{"formula": "Ga_Mg-doped MgZnO2 (Pmc21) at 6.25% site fraction, 1.3×10²¹ Ga/cm³", "case": "ordered alloy, neutral dopants in a periodic supercell, undoped r2SCAN lattice parameters, without SOC", "xc": "DFT (r2SCAN)", "remark": "the same calculation in HSE06 missed its lab check", "ε_F − ε_v [eV]": 3.609, "absorption-edge blueshift [eV]": 0.964, "electron optical mass [m_e]": 0.510, "unscreened free-carrier plasma energy [eV]": 1.89}
{"formula": "AlSb (F-43m) at 6.25% Se occupancy of the Sb site (1.1×10²¹ Se atoms per cm³)", "case": "neutral dopants in a periodic supercell, lattice constants fixed at the undoped r2SCAN+rVV10 values, without SOC", "xc": "DFT (r2SCAN)", "remark": "the same calculation in HSE06 missed its lab check; the sampled k-points may miss some valleys", "ε_F − ε_v [eV]": 1.668}
{"formula": "chlorine-doped ZnTe (F-43m) with a dopant concentration of 2.8×10²⁰ atoms/cm³ (1.56% of the tellurium replaced)", "case": "neutral dopants in a periodic supercell, lattice constants fixed at the undoped r2SCAN+rVV10 values, without SOC", "xc": "LAK on r2SCAN geometries", "remark": "the same calculation in HSE06 missed its lab check; the band is ill-defined at some k-points; the Fermi level is uncertain; the sampled k-points may miss some valleys", "ε_F − ε_v [eV]": 2.516, "absorption-edge blueshift [eV]": 0.421}